Computed values

We ran the learned potential PET-OMATPES, at its own relaxed structure and not DFT's on Y2Th2FeC3 [Immm] and found that its volume after relaxation with a machine learning potential is 19.57 Å3/atom, its MLFF-predicted E_form after MLFF relaxation is -0.340 eV atom⁻¹ and its energy relative to competing phases from a machine-learning potential at its own optimized geometries is 55 meV atom⁻¹.
We ran the learned potential PET-MAD, at its own relaxed structure and not DFT's on SrLa₅Cd₂ [No. 123] and found that its volume after relaxation with a machine learning potential is 33.65 Å3/atom, its MLFF-predicted E_form after MLFF relaxation is -0.168 eV atom⁻¹ and its energy relative to competing phases from a machine-learning potential at its own optimized geometries is 15 meV atom⁻¹.
When Ca₂Ga₃SiH₂ [No. 99] is calculated with the learned potential PET-MAD, at its own relaxed structure and not DFT's, the volume after relaxation with a machine learning potential is 17.32 Å3/atom, the MLFF-predicted E_form after MLFF relaxation is -0.419 eV atom⁻¹ and the energy relative to competing phases from a machine-learning potential at its own optimized geometries is 82 meV atom⁻¹.
When Th₃Ir₃BeP₂ [No. 189] is calculated with the learned potential PET-MAD, at its own relaxed structure and not DFT's, the volume after relaxation with a machine learning potential is 18.55 Å3/atom, the MLFF-predicted E_form after MLFF relaxation is -0.994 eV atom⁻¹ and the energy relative to competing phases from a machine-learning potential at its own optimized geometries is 248 meV atom⁻¹.